{"compound": "Pb1 Si3 Sn4", "space_group": "R3m, No. 160", "system": "on the lattice of Sn4GeSi3", "method": "r2SCAN", "average nearest-neighbor distance ⟨dNN⟩ [Å]": 2.548, "mean distance between the lead site and the 4 closest atoms [Å]": 2.657}
{"compound": "Ba3 Mg1 O1", "space_group": "Pm-3m, No. 221", "system": "-2% biaxial strain in the (001) plane", "method": "HSE06", "theoretical energy gap [eV]": 0.00}
{"compound": "Pd1 Zr2", "space_group": "I4/mcm, No. 140", "method": "BEEF-vdW", "lowest ω_opt(Γ) (< 0 if imaginary) [cm-1]": 94.17}
{"compound": "Ga2 Pd1 Rh3", "space_group": "P2/m, No. 10", "method": "r2SCAN", "D(E) averaged from about 0.2 eV below to about 0.2 eV above EF [states/eV per atom]": 0.635}
{"compound": "Cu2 Ge1 La6 Se14 Si1", "space_group": "P3, No. 143", "system": "-3.6% uniaxial strain along [1-100], other dimensions held", "method": "HSE06", "theoretical minimum direct band gap [eV]": 2.374, "E(ε) − E(0) [meV per atom]": 10.78, "uniaxial tensile stress (negative in compression) [GPa]": -3.867}
{"compound": "Cs1 Na2 O6 Rb1 Zr2", "space_group": "Amm2, No. 38", "method": "r2SCAN", "cell volume per atom [Å3/atom]": 17.2}
{"compound": "TiWZn4", "space_group": "P4/mmm", "method": "r2SCAN", "cell volume per atom [Å3/atom]": 14.5}
{"compound": "double perovskite Sr2AlTaO6", "space_group": "Fm-3m", "system": "+3% biaxial strain in the (110) plane", "method": "PET-OMat-S+D3(BJ) (machine-learned potential)", "E(ε) − E(0) [meV per atom]": 22.84, "avg. in-plane stress (+ = tension) [GPa]": 9.727}
{"compound": "Pd2 Ta1", "space_group": "Cmcm, No. 63", "system": "+1.6% biaxial strain in the (001) plane", "method": "HSE06", "remark": "doubtful", "theoretical energy gap [eV]": 0.00}
{"compound": "CaMgZn2Al2", "space_group": "P-3m1", "method": "MACE-MPA-0 (machine-learned potential)", "C44 [GPa]": 22.04, "Poisson's ratio (Hill)": 0.251, "longitudinal sound velocity vl (polycrystalline) [km s⁻¹]": 4.960, "polycrystalline transverse sound velocity [km s⁻¹]": 2.861, "elastic-constant Debye temperature TD [K]": 347.6}
{"compound": "B2 Co2 Mo1", "space_group": "I4/mmm, No. 139", "method": "r2SCAN", "D(E) averaged from about 0.2 eV below to about 0.2 eV above EF [states/eV per atom]": 0.595, "directionally averaged bare plasma frequency [eV]": 5.199, "unscreened plasma energy in the basal plane [eV]": 4.223, "intraband plasma frequency ωp (E ∥ c) [eV]": 6.741, "orientation-averaged ρλ product [10⁻¹⁶ Ω m²]": 7.964, "in-plane ρ0 × λ (⊥ c) [10⁻¹⁶ Ω m²]": 11.48}
{"compound": "Pb2 S3 Te1 Zn2", "space_group": "Pm, No. 6", "system": "on the lattice of Pb2Cd2S3Te", "method": "HSE06", "average nearest-neighbor distance ⟨dNN⟩ [Å]": 2.542, "mean distance between the zinc site and the 4 closest atoms [Å]": 2.581}
{"compound": "NiAs-type ScTe", "space_group": "P63/mmc", "method": "PBEsol", "cell volume per atom [Å3/atom]": 24.5}
{"compound": "Mo4 S1 Se7", "space_group": "Cm, No. 8", "method": "r2SCAN+rVV10", "mean distance between the molybdenum site and the 6 closest atoms [Å]": 2.547}
{"compound": "Al1 As5 Ga5 P1", "space_group": "P3m1, No. 156", "method": "HSE06", "effective mass of electrons [m₀]": 0.15}
{"compound": "Ag2 Ga4 Hg1 Sm2 Zn1", "space_group": "C222, No. 21", "method": "PBEsol+SOC", "D(E) averaged from about 0.2 eV below to about 0.2 eV above EF [states/eV per atom]": 2.141, "highest spin moment of any atom [μ_B]": 5.381, "largest single-atom μ_orb (magnitude) [μ_B]": 1.992}
{"compound": "As2 Ca1 Ni1 V1", "space_group": "I-4m2, No. 119", "method": "PBEsol+SOC", "magnetic moment per atom [μB per atom]": 0.20}
{"compound": "O3 S3 Sb1 Sc1 Zn2", "space_group": "P1, No. 1", "method": "r2SCAN", "mass density [g/cm3]": 4.689, "average nearest-neighbor distance ⟨dNN⟩ [Å]": 2.091, "lattice constant a [Å]": 5.678, "unit cell dimension b [Å]": 5.816, "lattice parameter c [Å]": 5.967, "mean interatomic distance between oxygen and its 3 nearest neighbouring atoms [Å]": 2.048}
{"compound": "Co1 Mn9 Pt2", "space_group": "P-3m1, No. 164", "method": "PBEsol+DMFT", "remark": "not the ground state", "maximum PM-phase persistent d-shell moment [μ_B]": 1.454, "highest instantaneous on-site magnetic moment of the d electrons [μ_B]": 2.468, "QP mass enhancement": 2.430}
{"compound": "Mo1 Sn1 Te6 W1", "space_group": "Cm, No. 8", "method": "rVV10", "D(E) averaged from about 0.2 eV below to about 0.2 eV above EF [states/eV per atom]": 0.378}
{"compound": "SrPtO3", "space_group": "Imma", "system": "+2% biaxial strain in the (100) plane, other dimensions held", "method": "HSE06", "lowest ω_opt(Γ) (< 0 if imaginary) [cm-1]": 107.1}
{"compound": "Cd1 Ga4", "space_group": "C2/m, No. 12", "method": "BLYP", "remark": "doubtful: it relaxed to a cell whose proportions differ from the given one's by over 8%", "ΔHf [eV per atom]": 0.03}
{"compound": "Cl6 Fr1 Rb1 Ti1", "space_group": "F-43m, No. 216", "method": "DD-r2SCANH", "theoretical energy gap [eV]": 5.26}
{"compound": "H6 Mg2 Sr1", "space_group": "P-31m, No. 162", "method": "r2SCAN+D4", "εs": 13.6}
{"compound": "Mg4 S1 Se4 Zn1", "space_group": "R3m, No. 160", "method": "r2SCAN", "lowest ω_opt(Γ) (< 0 if imaginary) [cm-1]": 35.12}
{"compound": "3R β-CuCNS", "system": "-1% uniaxial strain along [11-20]", "method": "MACE-MPA-0 (machine-learned potential)", "E(ε) − E(0) [meV per atom]": 0.151, "uniaxial tensile stress (negative in compression) [GPa]": -0.275}
{"compound": "Al4 Ni1", "space_group": "R-3m, No. 166", "method": "PBEsol", "cell volume per atom [Å3/atom]": 14.6}
{"compound": "Pb1 Se2", "space_group": "Pa-3, No. 205", "system": "-1.2% biaxial strain in the (111) plane", "method": "PBEsol", "lowest ω_opt(Γ) (< 0 if imaginary) [cm-1]": 10.23}
{"compound": "AlB2-type YSi2", "system": "+2.4% uniaxial strain along [1-100]", "method": "HISS", "remark": "doubtful", "E(ε) − E(0) [meV per atom]": -3.364}
{"compound": "N4 Si2 Sr1 Zn1", "space_group": "I-4, No. 82", "system": "on the lattice of CaZnSi2N4", "method": "evGW@r2SCAN", "theoretical energy gap [eV]": 4.06}
{"compound": "In2 Y1 Zr1", "space_group": "Fm-3m, No. 225", "method": "r2SCAN+D3(BJ)-ATM", "cell volume per atom [Å3/atom]": 23.9}
{"compound": "Heusler TiFe2Sn", "space_group": "Fm-3m", "system": "+3.6% shear strain between [001] and [110]", "method": "PBEsol", "lowest ω_opt(Γ) (< 0 if imaginary) [cm-1]": 230.8}